DFT results

Crystal, Symmetry, Functional, Orbital-resolved DOS at E_F for Cu 3d (eV⁻¹ per Cu atom), Orbital-resolved DOS at E_F for Au 5d (eV⁻¹ per Au atom), Orbital-resolved DOS at E_F for Te 5s (eV⁻¹ per Te atom), Orbital-resolved DOS at E_F for Te 5p (eV⁻¹ per Te atom), Orbital-resolved DOS at E_F for Se 4p (eV⁻¹ per Se atom)
CuAuTe2Se2, "P2/c, no. 13", r2SCAN meta-GGA, 0.022, 0.020, 0.002, 0.033, 0.035